At the r²SCAN level, interstitially incorporated Zn in amorphous Al₂O₃ (charge +1 e, most stable site in each amorphous cell, cell-averaged) (remark: this method missed its lab check; a learned potential made the glass) shows a separation of the zinc atom from its closest neighbor of 2.01 angstrom.
At the r²SCAN level, an extra Zn atom in amorphous SiOₓ with x = 1.5 (charge +2, mean over cells' lowest sites) (remark: this method missed its lab check; the glass is a bond-switching model) shows a separation of the zinc atom from its closest neighbor of 2.05 angstrom.
At the r²SCAN level, an extra Zn atom in amorphous InGaZnO4 (charge +2, mean over cells' lowest sites) (remark: this method missed its lab check; a learned potential made the glass) shows a separation of the zinc atom from its closest neighbor of 1.94 angstrom.
According to r²SCAN, interstitially incorporated Zn in amorphous Si₄O₅N₂ (charge +1 e, most stable site in each amorphous cell, cell-averaged) (remark: this method missed its lab check; a learned potential made the glass; charge or spin leaves the guest in some cells) has a separation of the zinc atom from its closest neighbor of 1.88 angstrom.
At the r²SCAN level, an additional Zn atom in organosilicate glass (SiCOH) containing one CH3 group for every three Si (charge 0 e, most stable site in each amorphous cell, cell-averaged) (remark: this method missed its lab check; the glass is a bond-switching model) shows a separation of the zinc atom from its closest neighbor of 3.01 angstrom.